Calculated properties

compound, case, method, remark, longitudinal wave velocity along the c axis at constant electric displacement [km/s]
wurtzite GaN doped with 25% Sc on the cation sites, "(0001) growth plane, -3% biaxial strain, disorder represented by a single quasi-random Ga36Sc12N48 supercell", r2SCAN meta-GGA, not checked against measurements, 7.89